Calculations on the reaction CHCHCC* → C2H2* + C2* on Mo(111) with harmonic transition-state theory on r²SCAN+rVV10//rev-vdW-DF2 (remark: the same calculation in rev-vdW-DF2 missed its lab check on barriers) yield a log₁₀ of the forward rate constant kf (s⁻¹) at 200 °C of 7.5, a log₁₀ of the forward rate constant kf (s⁻¹) at 300 °C of 8.5, a log₁₀ of the forward rate constant kf (s⁻¹) at 400 °C of 9.2 and a lg(k_rev/s⁻¹) at 300 °C, site-normalised, unit coverages of 0.9.